amorphous Al3O3N, one Kr atom, at one cell's bottleneck, in a ring of 5 Al, 2 N and 3 O atoms, centred 1.84 Å from the nearest atom of the undisturbed glass, closest contact Kr to N 2.47 Å, at the transition state | r2SCAN+rVV10 (remark: a learned potential made the glass; bonds of the glass change; a lower path may be missing) | Bader charge of Kr: -0.14 e | largest displacement of an atom of the glass: 0.83 Å | strain energy of the glass: 2.20 eV